Crystal  Space group  Case  Theory  E(ε) − E(0) [meV/atom]  Average of the two in-plane principal stresses (tension taken as positive) [GPa]
Zn3PSb  Pmm2  +1.2% biaxial strain in the (001) plane  MACE-MPA-0 (machine-learned potential)  0.911  0.542